Computed values

Task: estimate the vdW-DF2 result for GaKSiS₄ (space group I4̄).
Answer: bulk modulus K 26 GPa

Task: estimate the DFT (LDA) result for ZnPb₂O₃ (space group Immm).
Answer: reciprocal of the direction-averaged inverse hole effective mass 0.261 mₑ